Calculated properties

At the LDA level, mercury-site germanium in orthorhombic mercury(II) oxide (1 out of 16) shows a calculated largest Eg near the Fermi energy of 0.612 eV and a calculated highest occupied to lowest unoccupied eigenvalue gap of 0.612 eV. When undoped HgO (montroydite, Pnma) is measured, the band gap is 1.9 eV. At the PBEsol level, the (100) surface of PtPd2Ag6 (space group C2/m) (4.2 Å film) (remark: doubtful) shows a density of electronic states g(E) within roughly 0.2 eV on either side of the Fermi level of 0.453 states/eV per atom. According to r²SCAN, neutral antisite tungsten on the zirconium sublattice in rhombohedral ordered ZrW₀.₅Mo₁.₅ (space group R3̄m) (simulation box of 24 atoms) has a density of electronic states g(E) within roughly 0.4 eV on either side of the Fermi level of 0.550 states/eV per atom. According to r2SCAN+D3(BJ)-ATM, neutral antisite indium on the lanthanum sublattice in tetragonal La₂Pt₃Zn₄In (space group P4̄m2) (simulation box of 30 atoms) has a density of electronic states g(E) within roughly 0.4 eV on either side of the Fermi level of 0.478 states/eV per atom. According to LDA, monoclinic AuO(110) surface (space group P2₁/c) (10.9 Å thick film) has a workfunction of 6.64 eV. At the r2SCAN+D4 level, a 2D sheet of rhombohedral MgTe (magnesium telluride) (space group R3̄m) (number of layers: 3) shows an electron affinity χ of 3.06 eV. According to r2SCAN+rVV10, neutral antisite manganese on the copper sublattice (site 1 of 2) in hexagonal MnAuCu₆ (space group P6̄m2) (24-atom cell, chemical potentials of the pure elements) (remark: not the ground state) has a formation energy E_f of 0.04 eV. According to HISS, anti-B-sesquioxide-type magnesium nitride(100) surface (space group C2/m) (15.3 Å thick film) (remark: doubtful: it includes the strain energy of another functional's geometry) has a surface energy per unit area of 1.66 J/m2. At the PBEsol level, nickel-site zinc in monoclinic NbNiTe₅ (space group P2₁/m) (1 out of 4) shows a density of electronic states g(E) within roughly 0.4 eV on either side of the Fermi level of 0.349 states/eV per atom. At the r²SCAN level, cubic TiV₂Ru(110) surface (space group F4̄3m) (6.4 Å thick film) shows a workfunction of 4.59 eV. At the r²SCAN level, orthorhombic Zr₂TiV₆Mn₃ (space group Immm) shows a bulk modulus of 173 GPa. At the r²SCAN level, orthorhombic BaMo₂F₈ (space group Immm) (remark: not the ground state; doubtful) shows an orientationally averaged effective hole mass (harmonic average) of 2.768 m_0. According to PET-OMat-S+D3(BJ) (machine-learned potential), a neutral S vacancy in BSF (space group Amm2) (24-atom cell, from the pure elements) (remark: doubtful: the cell, or its vacuum, may be too small for this result) has a formation energy E_f of 3.82 eV. At the N12 level, trigonal WTiSi₂C₄ (space group P3m1) shows a density of electronic states g(E) within roughly 0.2 eV on either side of the Fermi level of 0.301 states/eV per atom. According to r²SCAN, Ge substituting for Ga in AgCd2GaSe4 (space group Pm) (1 in 4) has a substitution energy of 1.18 eV. At the r²SCAN level, Sb substituting for Se (site 6 of 8) in a sheet of HfPt4S2Se8 (1 in 16) (remark: doubtful: the cells may differ in a second way, such as a distortion that only some of them made, so their differences needn't come from the stated change) shows a substitution energy of 0.65 eV. At the HSE06 level, a thin film exposing the (100) face of AgNiO₂ (silver nickelate) (~10 Å thick, indexed on the ordered crystal's axes, outermost O replaced by S) shows a total magnetic moment per atom of 0.25 μ_B/atom. According to r²SCAN, Pd8InAl2 (space group C2/m) has an a-axis lattice constant of 13.70 Å, a unit cell dimension b of 4.078 Å, a lattice parameter c of 6.306 Å, a D_calc of 10.21 g/cm³, a mean nearest-neighbour distance of 2.553 Å and a conventional unit cell angle β of 109.5 degrees. At the r²SCAN level, a neutral tungsten vacancy defect (8-fold site) in tetragonal V₄W₃Mn (space group P4/mmm) (simulation box of 32 atoms) shows a mean outward relaxation of the nearest neighbours around the defect of -0.030 Å and a maximum change in position of a host atom of 0.031 Å. According to WC, the (110) surface of Ti2Pd2InBi (space group I-42d) (8.8 Å film) (remark: doubtful: it includes the strain energy of another functional's geometry) has a surface energy per unit area of 1.58 J/m2. According to HISS, the (010) surface of Ga2AlBAs4 (space group Cm) (5.7 Å film) has an ionization potential of 5.75 eV. According to LDA+U, spinel nickel germanate has a maximum atom-resolved spin moment of 1.715 μ_B. Experimentally, it has an ordered moment of 2.2 μB (spinel, for Ni, neutron diffraction). According to r²SCAN, trigonal TlMnAsI₆(112̄0) surface (space group P312) (11.0 Å thick film) has an electron affinity χ of 4.15 eV. At the HSE06 level, tellurium-site bromine (site 2 of 5) in triclinic WMo₃Se₃Te₅ (space group P1) (1 out of 10) shows a calculated largest Eg near the Fermi energy of 0.556 eV, a calculated highest occupied to lowest unoccupied eigenvalue gap of 0.000 eV, a total spin magnetic moment of the cell of 1 μ_B and a maximum atom-resolved spin moment of 0.413 μ_B. According to r²SCAN, titanium-site manganese in cubic Ti₂CrCo (space group Fm3̄m) (1 out of 16) (remark: doubtful) has a substitution energy of -0.14 eV. At the v2-sregTM level, rhombohedral Ta₃W₂Mo₃ (space group R3̄m) shows a density of electronic states g(E) within roughly 0.4 eV on either side of the Fermi level of 0.565 states/eV per atom. According to PBEsol, a thin film exposing the (112̄0) face of Y₄C₂Te (around 7 Å in thickness, indices relative to the ordered structure's axes) has a density of electronic states g(E) within roughly 0.2 eV on either side of the Fermi level of 0.326 states/eV per atom. At the r²SCAN level, oxygen-site sulfur (site 1 of 3) in tetragonal Ba₂CuSi₂O₇ (space group P4̄2₁m) (1 out of 28) shows a total spin magnetic moment of the cell of 4 μ_B and a maximum atom-resolved spin moment of 0.691 μ_B. According to r²SCAN, cubic Mn₈Co₃NiAl₄ (space group P4̄3m) has a density of electronic states g(E) within roughly 0.4 eV on either side of the Fermi level of 0.749 states/eV per atom, a degree of spin polarisation around EF of -46.84 % and a maximum atom-resolved spin moment of 3.490 μ_B. According to PBEsol, rhombohedral ScPO₃ (space group R3m) (remark: doubtful) has a CBM effective mass of 3.01 m_0. According to v2-sregTM, a thin film exposing the (100) face of TiPt₅ (with a thickness of about 10 Å) has a density of electronic states g(E) within roughly 0.2 eV on either side of the Fermi level of 0.770 states/eV per atom. According to r²SCAN, a neutral copper vacancy defect (site 7 of 7) in orthorhombic Cu₁₄AlSn (space group Amm2) (simulation box of 48 atoms) has a density of electronic states g(E) within roughly 0.4 eV on either side of the Fermi level of 0.290 states/eV per atom.